DFT results

Crystal	Symmetry	Case	Theory	max. long-lived d moment (PM state) [Bohr magnetons]	max. instantaneous d moment [Bohr magnetons]
Cr5 N4 Nb3	P4mm, #99	vanadium atom occupying a Cr lattice site (site 2 of 5), 1-in-20 replacement	PBEsol+DMFT	2.492	2.947
Mg2PbMnO6	R3	-	PBEsol+DMFT	2.962	3.172